First-principles data

When MnAu3S4 in I-42m is calculated with PBEsol, the density is 7.947 g cm⁻³, the average nearest-neighbor distance is 2.255 Å, the a-axis lattice constant is 5.530 Å, the unit-cell parameter c is 10.58 Å and the average distance between Au and its 4 nearest neighbours is 2.441 Å.
When Sc₆PtAl₂ in P-62m is calculated with r2SCAN, the density is 4.439 g cm⁻³, the average nearest-neighbor distance is 2.884 Å, the a-axis lattice constant is 8.022 Å, the unit-cell parameter c is 3.483 Å and the Sc-site bond distance averaged over the first neighbor shell is 3.199 Å.
We ran r2SCAN on W₄TiC₅ in Amm2 and found that its density is 13.38 g cm⁻³, its average nearest-neighbor distance is 2.191 Å, its a-axis lattice constant is 2.817 Å, its lattice parameter b is 14.68 Å, its unit-cell parameter c is 5.062 Å and its average distance from the Ti site to its 6 nearest neighbors is 2.234 Å.
When Zn₂Al₃ in R-3m is calculated with r2SCAN, the density is 4.560 g cm⁻³, the average nearest-neighbor distance is 2.767 Å, the a-axis lattice constant is 2.801 Å and the average distance from the Zn site to its 12 nearest neighbors is 2.786 Å.
We ran r2SCAN on Cs₂NaInI₄ in P2/m and found that its density is 3.948 g cm⁻³, its average nearest-neighbor distance is 3.507 Å, its a-axis lattice constant is 8.882 Å, its lattice parameter b is 5.086 Å, its unit-cell parameter c is 8.966 Å and its lattice parameter β (conventional cell) is 108.8 degrees.
We ran r2SCAN on Y2SeOF2 in P4mm and found that its density is 5.377 g cm⁻³, its average nearest-neighbor distance is 2.278 Å, its average distance between O and its 5 nearest neighbours is 2.720 Å and its average distance between Se and its 5 nearest neighbours is 2.780 Å.
We ran r2SCAN on Na3VO8 in I-42m and found that its density is 2.993 g cm⁻³, its average nearest-neighbor distance is 1.716 Å, its a-axis lattice constant is 6.040 Å, its unit-cell parameter c is 7.541 Å and its average distance between Na and its 4 nearest neighbours is 2.350 Å.
We ran r2SCAN on ZrRuAl2 in Cmcm and found that its density is 6.027 g cm⁻³, its average nearest-neighbor distance is 2.559 Å, its a-axis lattice constant is 4.207 Å, its lattice parameter b is 9.596 Å, its unit-cell parameter c is 6.722 Å and its average distance from the Ru site to its 9 nearest neighbors is 2.661 Å.
When CoBr3 in C2/m is calculated with r2SCAN+rVV10, the density is 5.139 g cm⁻³, the average nearest-neighbor distance is 2.389 Å, the a-axis lattice constant is 6.098 Å, the lattice parameter b is 10.56 Å, the unit-cell parameter c is 6.290 Å and the lattice parameter β (conventional cell) is 107.6 degrees.
When IrAl₂ in Immm is calculated with PBEsol, the density is 9.743 g cm⁻³, the average nearest-neighbor distance is 2.611 Å, the a-axis lattice constant is 2.911 Å, the lattice parameter b is 3.605 Å, the unit-cell parameter c is 7.997 Å and the average distance from the Ir site to its 10 nearest neighbors is 2.664 Å.
We ran rVV10 on Ti₃S₂Se₃Te in P3m1 and found that its density is 4.715 g cm⁻³, its average nearest-neighbor distance is 2.543 Å, its a-axis lattice constant is 3.560 Å, its unit-cell parameter c is 18.36 Å and its average distance from the Ti site to its 6 nearest neighbors is 2.576 Å.
When YZrP₂ in R-3m is calculated with r2SCAN, the density is 4.918 g cm⁻³, the average nearest-neighbor distance is 2.707 Å, the a-axis lattice constant is 3.852 Å, the unit-cell parameter c is 19.08 Å and the average distance from the Zr site to its 6 nearest neighbors is 2.679 Å.
We ran r2SCAN on NaAu₃SnTe₄ in P-43m and found that its density is 7.066 g cm⁻³, its average nearest-neighbor distance is 2.835 Å, its a-axis lattice constant is 6.635 Å and its average distance from the Sn site to its 4 nearest neighbors is 2.804 Å.
We ran r2SCAN on AuPdSn in F-43m and found that its density is 11.17 g cm⁻³, its average nearest-neighbor distance is 2.731 Å, its a-axis lattice constant is 6.308 Å and its average distance from the Pd site to its 4 nearest neighbors is 2.731 Å.
We ran r2SCAN on HgBiSbF₈ in Cm and found that its density is 6.468 g cm⁻³, its average nearest-neighbor distance is 2.122 Å, its lattice parameter b is 7.347 Å, its unit-cell parameter c is 4.820 Å, its lattice parameter β (conventional cell) is 110.2 degrees and its average distance between Bi and its 8 nearest neighbours is 2.441 Å.
When W₂Al₂S₅O₃ in P1 is calculated with PBEsol, the density is 5.630 g cm⁻³, the average nearest-neighbor distance is 2.047 Å, the a-axis lattice constant is 5.165 Å, the lattice parameter b is 6.090 Å, the unit-cell parameter c is 6.468 Å and the average distance between O and its 3 nearest neighbours is 2.029 Å.
When MgSiO3 post-perovskite in Cmcm is calculated with r2SCAN, the density is 4.114 g cm⁻³, the average nearest-neighbor distance is 1.843 Å, the a-axis lattice constant is 2.684 Å, the lattice parameter b is 9.080 Å, the unit-cell parameter c is 6.650 Å and the average distance from the Si site to its 6 nearest neighbors is 1.800 Å. As measured, MgSiO3 (enstatite, Pbca) has a density of 3.21 g/cm³ (specific gravity).
We ran HSE06 on CaNbNO₂ in P4mm and found that its density is 4.354 g cm⁻³, its average nearest-neighbor distance is 1.996 Å, its a-axis lattice constant is 3.813 Å, its unit-cell parameter c is 4.696 Å and its average distance from the Ca site to its 12 nearest neighbors is 2.887 Å.
We ran PBEsol on Li₁₂BiSb₃ in Pm-3m and found that its density is 3.924 g cm⁻³, its average nearest-neighbor distance is 2.815 Å, its a-axis lattice constant is 6.528 Å, its average distance between Sb and its 8 nearest neighbours is 2.819 Å and its average distance between Bi and its 8 nearest neighbours is 2.852 Å.
When Ca₄MgZnP₂As₂ in Cm is calculated with r2SCAN, the density is 3.236 g cm⁻³, the average nearest-neighbor distance is 2.673 Å, the a-axis lattice constant is 15.77 Å, the lattice parameter b is 4.163 Å, the unit-cell parameter c is 7.219 Å and the lattice parameter β (conventional cell) is 90.98 degrees.
When La₂Ag₄Zn₃In in Amm2 is calculated with PBEsol, the density is 8.002 g cm⁻³, the average nearest-neighbor distance is 2.681 Å, the a-axis lattice constant is 6.534 Å, the lattice parameter b is 6.788 Å, the unit-cell parameter c is 9.548 Å and the average distance between Zn and its 5 nearest neighbours is 2.553 Å.
When SrBi2S6 in P-31m is calculated with r2SCAN, the density is 4.571 g cm⁻³, the average nearest-neighbor distance is 2.668 Å, the a-axis lattice constant is 6.677 Å, the unit-cell parameter c is 6.567 Å and the average distance from the S site to its 2 nearest neighbors is 2.622 Å.
When TaNbRh4Al6 in I4/mmm is calculated with r2SCAN, the density is 8.188 g cm⁻³, the average nearest-neighbor distance is 2.611 Å, the a-axis lattice constant is 4.164 Å, the unit-cell parameter c is 19.82 Å, the average distance between Nb and its 12 nearest neighbours is 2.884 Å and the average distance between Ta and its 12 nearest neighbours is 2.884 Å.
We ran r2SCAN on SrAuSi in P6₃/mmc and found that its density is 7.027 g cm⁻³, its average nearest-neighbor distance is 2.775 Å, its a-axis lattice constant is 4.265 Å, its unit-cell parameter c is 9.380 Å and its average distance from the Au site to its 3 nearest neighbors is 2.462 Å.
We ran r2SCAN on ReVB₂ in Amm2 and found that its density is 11.43 g cm⁻³, its average nearest-neighbor distance is 2.032 Å, its a-axis lattice constant is 3.004 Å, its lattice parameter b is 3.056 Å, its unit-cell parameter c is 8.190 Å and its average distance from the V site to its 6 nearest neighbors is 2.229 Å.
When SnPbSi₂O₈ in C2/m is calculated with r2SCAN, the density is 6.853 g cm⁻³, the average nearest-neighbor distance is 1.843 Å, the a-axis lattice constant is 9.075 Å, the lattice parameter b is 5.986 Å, the unit-cell parameter c is 4.553 Å and the lattice parameter β (conventional cell) is 91.69 degrees.
When HgGaSTe in P-3m1 is calculated with r2SCAN+D3(BJ), the density is 7.027 g cm⁻³, the average nearest-neighbor distance is 2.535 Å, the a-axis lattice constant is 3.584 Å, the unit-cell parameter c is 18.27 Å and the average distance from the Hg site to its 4 nearest neighbors is 2.869 Å.
We ran r2SCAN on MgAl₂GeN₄ in I-4 and found that its density is 3.903 g cm⁻³, its average nearest-neighbor distance is 1.906 Å, its a-axis lattice constant is 4.445 Å, its unit-cell parameter c is 8.911 Å and its average distance from the Al site to its 4 nearest neighbors is 1.894 Å.
We ran r2SCAN on Zr₃Pt₂RhZn₃ in P-62m and found that its density is 10.38 g cm⁻³, its average nearest-neighbor distance is 2.683 Å, its a-axis lattice constant is 7.242 Å, its unit-cell parameter c is 3.391 Å and its average distance from the Rh site to its 9 nearest neighbors is 2.669 Å.
When BaSr₂SnO in P4/mmm is calculated with r2SCAN, the density is 5.087 g cm⁻³, the average nearest-neighbor distance is 2.841 Å, the a-axis lattice constant is 5.224 Å, the unit-cell parameter c is 5.350 Å and the average distance from the O site to its 6 nearest neighbors is 2.633 Å.
When A15 Fe (biaxially strained by +1.2% in the (001) plane) is calculated with r2SCAN, the density is 7.590 g cm⁻³, the average nearest-neighbor distance is 2.365 Å, the shortest Fe–neighbor distance in the first coordination shell is 2.277 Å, the longest center-to-vertex distance in the Fe coordination polyhedron is 2.829 Å and the strain perpendicular to the (001) plane is -0.523 %. In experiments on unstrained Fe (cubic), the density is 7.86 g/cm³ (293 K).
We ran r2SCAN on Pt₄Ag₃ in I4/mmm and found that its density is 16.36 g cm⁻³, its average nearest-neighbor distance is 2.775 Å, its a-axis lattice constant is 2.775 Å, its unit-cell parameter c is 29.10 Å and its average distance from the Pt site to its 12 nearest neighbors is 2.814 Å.